DFT results

| compound | symmetry | system | method | remark | isotropic ⁷³Ge hyperfine coupling a [MHz] | axial ⁷³Ge hyperfine coupling b (A∥ = a + 2b) [MHz] |
|---|---|---|---|---|---|---|
| diamond-cubic Ge | Fd-3m | C on Ge's site next to a vacancy of Ge, at the measured lattice, charge -2, spin 1, about Cs symmetry, nucleus: Ge with 4 Ge at 2.46 to 2.51 Å, 4.92 Å from the atom with the most spin, mean of 2 alike | r²SCAN on HSE06 geometries | the isotropic part lacks core polarization | -4.44 | -0.53 |